Simulation summary

Crystal & System & Theory & Remark & Transition level above the valence band top at a hydrostatic volume change of -1.5% (-1/-2) [eV] & Transition level above the valence band top at a hydrostatic volume change of +1.5% (-1/-2) [eV] & Transition level above the valence band top at -2% biaxial strain in the (001) plane (-1/-2) [eV] & Transition level above the valence band top at +2% biaxial strain in the (001) plane (-1/-2) [eV] & Transition level above the valence band top at -1% strain under uniaxial stress along [100] in the most favourable orientation (-1/-2) [eV] & Transition level above the valence band top at +1% strain under uniaxial stress along [100] in the most favourable orientation (-1/-2) [eV] \\
\hline
wurtzite ZnO & zinc vacancy, lowest-energy configuration for each charge state & HSE & not checked against measurements & 1.126 & 1.150 & 1.149 & 1.133 & 1.124 & 1.123 \\